DFT results

triclinic Bi₂Pd₂Sr in P1̄, No. 2, neutral Sr antisite on the Bi site (Sr_Bi) (4-fold site), 30 atoms/cell by HSE06 => average DOS within approximately ±0.4 eV of the Fermi level 0.379 states/eV per atom
monoclinic RuLaCa₂O₆ in Pc, No. 7, Na on the Ca site (Na_Ca) (6-fold site), 1 of 8 replaced by PBEsol (remark: not the ground state) => M_tot per cell 11 μB, max. atomic spin moment ms 1.527 μB
monoclinic Ag₂Ca₃F₈(100) in P2/m, No. 10, 13.3 Å thick film by r2SCAN+D3(BJ)-ATM => surface energy σ 0.40 J m-2
trigonal TaZrHfS₆ in P312, No. 149 by TM => average DOS within approximately ±0.2 eV of the Fermi level 0.404 states/eV per atom
A15 Nb3Al in Pm-3n by LAK => average DOS within approximately ±0.4 eV of the Fermi level 1.226 states/eV per atom
trigonal Fe₃LaCa₂O₉ in P3̄m1, No. 164 by BEEF-vdW => magnetic moment 0.66 μ_B/atom
tetragonal Zn₂Ag₂Sr(100) in P4/nmm, No. 129, 6.7 Å thick film by HSE06 (remark: doubtful) => WF 3.38 eV
RhNi3 in Pm-3m by PBEsol+SOC => magnetic moment 0.61 μ_B/atom